Simulation summary

Q: What does PBE give for the thortveitite-type V₂Cd₂O₇(110) surface (16.6 Å film)?
A: The surface energy is 0.3 J m⁻².

Task: estimate the r2SCAN+D3(BJ) result for the hexagonal Hg₃Li(0001) surface (P6₃/mmc) (9.6 Å film) (remark: doubtful: it includes the strain energy of another functional's geometry).
Answer: surface energy 0.7 J m⁻²